First-principles data

Compound & Space group & Theory & Mean atomic volume [A^3/atom] \\
\hline
Mn$_2$Re$_4$O$_{16}$(O$_2$)·12H$_2$O & P$\bar{1}$, no. 2 & r2SCAN+rVV10 & 10.7 \\